DFT-r2SCAN gives an O atom (bonded to 2 Ga and 2 Zn; 3.55 Å from the defect) at an O vacancy holding one H (charge +1; as H on metal; the missing O was bonded to 1 Ga and 3 Zn; nearest metals Ga at 1.8 Å, Zn at 1.9 Å, Zn at 2.4 Å, Zn at 3.0 Å and Zn at 3.2 Å) in amorphous gallium-zinc oxide (1:2 Ga:Zn) (remark: not checked against measurements; a learned potential made the glass; without the cell's charged background, about 0.2 eV higher per unit of positive charge; with the core hole its sign may differ) an initial-state O 1s core-level shift (CLS) from the mean O binding energy in the defect-free film of -0.05 eV and an O 1s BE shift (initial state only, same atom, defective minus pristine) of -0.07 eV.

rev-vdW-DF2 predicts that a single Ru-for-W substitution in the uppermost atomic plane of W(110) (remark: this method missed its lab check on pure metals) has a substitutional formation energy E_form (Ru supplied by solid ruthenium, W removed to solid tungsten) of -0.12 eV and a solute segregation energy (zero at the corresponding site 4.4 Å deep, negative where this site is more stable) of -0.90 eV.